DFT results

1. aluminium nitride (AlN), (10-10) film, approx. thickness 8 Å, In instead of the outermost Al: DFT (PBEsol) conduction band minimum below the vacuum level 4.28 eV
2. PbSiC$_{2}$ (R3m): PET-OMAD-S (machine-learned potential) mean atomic volume 14.0 Å^3/atom